Ca2MgGe2 (space group P4/mbm, no. 127)
functional: r²SCAN
MFA critical temperature Tc: 42 K
θCW: 42 K
spin-wave bandwidth: 204 meV

CoPt9Ga2 (space group P4/mmm, no. 123)
functional: r²SCAN with spin–orbit coupling
magneto-crystalline anisotropy energy density K_MCA: 0.35 MJ/m³
magnetocrystalline anisotropy energy: 0.39 meV per magnetic atom
magnetocrystalline anisotropy field μ₀H_A: 3.7 T
magnetic hardness parameter: 2.79
theoretical (BH)_max: 11 kJ/m³

Sc2Co3Sn (space group P63/mmc, no. 194)
functional: r²SCAN with spin–orbit coupling
magneto-crystalline anisotropy energy density K_MCA: -0.90 MJ/m³
magnetocrystalline anisotropy energy: -0.18 meV per magnetic atom

CuSe2/Ge(111)
functional: r²SCAN with HSE06 band edges
remark: this method failed its lab check
Schottky barrier to the conduction band: 0.40 eV
Schottky barrier to the valence band: 0.25 eV

AgNi2VSe4 (space group P-42m)
functional: r²SCAN with spin–orbit coupling
orbital moment of Se for c-axis magnetisation: 0.002 μB
orbital contribution to the Se magnetic moment with spins oriented along the a axis: 0.003 μB

glassy O-Zr (33.3 at.% Zr, balance O), Co_{Zr} defect
functional: HSE
remark: this method missed its lab check; a learned potential made the glass
site-to-site standard deviation of the vertical transition level (-1 → 0) relative to the valence band maximum: 0.15 eV
site-to-site standard deviation of the vertical transition level (-1 → -2) relative to the valence band maximum: 0.23 eV
site-to-site standard deviation of the vertical transition level (-2 → -1) relative to the valence band maximum: 0.17 eV
site-to-site standard deviation of the vertical transition level (-3 → -2) relative to the valence band maximum: 0.27 eV

CaCoOsO6 (space group P312, no. 149)
functional: r²SCAN+U
ηQ(Co): 0.58

Sr2Ir2Ge (space group C2/c, no. 15), 193Ir nuclear gamma resonance (NGR) spectrum
functional: r²SCAN
quadrupole splitting (QS) at the Ir site: -3.55 mm/s
zz component of the Ir electric-field-gradient tensor in its principal axis system: -21.3 ×10²¹ V/m²
ηQ(Ir): 0.70

KCePuS4 (space group Imma, no. 74)
functional: r²SCAN+rVV10
mean Bader basin volume V_Bader of K: 22.4 Å3
mean Bader basin volume V_Bader of Ce: 20.1 Å3
mean Bader basin volume V_Bader of Pu: 20.2 Å3
mean Bader basin volume V_Bader of S: 35.9 Å3

Na2MgPaSe4 (space group P2/m, no. 10)
functional: r²SCAN+rVV10
number of electrons in occupied 6d states per Pa atom: 2.4
number of electrons in occupied 5f states per Pa atom: 1.8
band center ε_5f − E_VBM of occupied Pa states: -1.05 eV
number of electrons in occupied 4p states per Se atom: 4.9
band center ε_4p − E_VBM of occupied Se states: -3.07 eV

glassy O-Si-N (36.4 at.% Si and 18.2 at.% N, balance O), Cl_{N} defect, averaged over sites, EF = E_VBM, relative to Cl2 and N2 molecules
functional: r²SCAN
remark: the same calculation in HSE06 failed its lab check in oxides; a learned potential made the glass; a lower structure may be missing
formation energy of the defect with charge +2: 0.85 eV
formation energy of the defect with charge +1: 1.87 eV
formation energy of the defect with charge 0: 2.43 eV
formation energy of the defect with charge -1: 6.18 eV

perovskite-type LaRh3B
functional: r²SCAN
Curie temperature TC: 115 K

Ba2IrPt3Sb4 (space group P-4m2, no. 115)
functional: r²SCAN
magnitude of the Ir quadrupole coupling constant: 60.1 MHz
highest zero-field quadrupole resonance frequency of the Ir nuclei: 30.0 MHz

Ca5SbP2 (space group I4/mcm, no. 140)
functional: r²SCAN+rVV10
hull distance: 0.0 meV/atom
cohesive energy per atom: 3.91 eV per atom
calculated density: 2.99 g/cm^3
energy of formation including the spin-orbit interaction: -1.285 eV per atom

K2CuNbS4 (space group Fddd, no. 70), geometry from r2SCAN plus rVV10 nonlocal correlation
functional: G0W0 and the Bethe-Salpeter equation, for the lowest exciton, which may be dark or indirect
remark: estimated for the indirect exciton, with the direct one at 2.67 eV
calculated Eg,opt: 2.48 eV

BaSi(PO4)2 (space group C2/m, no. 12), Pr_{Ba} defect
functional: r²SCAN with HSE06 band edges
free-to-bound emission linewidth at room temperature (hole capture in charge state 0): 0.63 eV